Calculated properties

| crystal | symmetry | system | theory | result | lab value |
|---|---|---|---|---|---|
| hexagonal NbY2N3 | No. 194 | - | DFT (r2SCAN) | density 6.70 g/cm^3; energy above the lowest-energy combination of other phases 37 meV per atom; E_coh per atom 6.55 eV atom⁻¹ | - |
| CoTe2 | Pnma | - | DFT (r2SCAN) | formation energy per atom -0.13 eV atom⁻¹ | CoTe2 (Pnnm): formation enthalpy = -19.5 kcal/mol (measured at 603-723 K, corrected to 298 K with estimated heat capacity change, emf cell) |
| monoclinic TiZr5Hf6Ba12O36 | No. 12 | - | DFT (r2SCAN) | net spin moment 0.00 μ_B/atom | - |
| orthorhombic Sn2TeSe | No. 26 | temperature: 900, bands: hse06, carriers: electrons, doping: 19 | strained cells' stresses (r2SCAN+rVV10) | longitudinal elastic stiffness given to AMSET 52 GPa | - |